{"compound": "LaZn₃Si₂", "space_group": "P6/mmm, #191", "system": "started as P63/mcm", "method": "DFT-PBE", "remark": "doubtful: it includes the strain energy of another functional's geometry", "relative energy E_rel (reference: P6/mmm structure) [meV atom⁻¹]": 3.20}
{"compound": "cubic Laves phase CaAl₂", "method": "DFT-PBEsol", "remark": "doubtful: it includes the strain energy of another functional's geometry", "relative energy E_rel (reference: P6/mmm structure) [meV atom⁻¹]": -89.49}
{"compound": "β-Zr", "space_group": "Im-3m", "method": "LDA (VWN)", "remark": "doubtful: it includes the strain energy of another functional's geometry", "relative energy E_rel (reference: P6/mmm structure) [meV atom⁻¹]": 73.03}
{"compound": "face-centered cubic Hg", "method": "MACE-MPA-0 (machine-learned potential)", "relative energy E_rel (reference: P6/mmm structure) [meV atom⁻¹]": -4.61}
{"compound": "Mg₂Bi", "space_group": "P6̄m2, #187", "method": "PBE+D3(BJ)+SOC", "remark": "doubtful: it includes the strain energy of another functional's geometry", "relative energy E_rel (reference: P6/mmm structure) [meV atom⁻¹]": -51.33}